When interstitial Cu at the Σ5 (210)[001] symmetric tilt grain boundary in diamond-cubic Si (most stable site, charge +1, one solute atom per 0.99 nm²) is calculated with r2SCAN (remark: no finite-size charge correction), the minimum Cu-Si distance from the solute is 2.50 Å, the Bader charge of solute Cu is 0.18 e and the volume of the Voronoi polyhedron around the Cu solute is 18.0 Å³.